According to SevenNet-l3i5 (machine-learned potential), Rb₂Na₂Pb₄SbAs₃ (space group Cm) (+2% biaxial strain in the (001) plane) has a strain-induced change in total energy of 2.481 meV/atom and a mean biaxial stress (tension positive) of 0.557 GPa.